{"compound": "tetragonal RuIr2MnV2", "space_group": "I4mm", "method": "DFT-r2SCAN", "remark": "doubtful: it relaxed to a cell whose proportions differ from the given one's by over 8%", "magnetic moment [μ_B/atom]": 1.1}
{"compound": "hexagonal V2CPb", "space_group": "P63/mmc", "method": "DFT-HSE06", "remark": "without LO-TO splitting", "maximum zone-center phonon frequency (no LO-TO splitting) [cm^-1]": 698}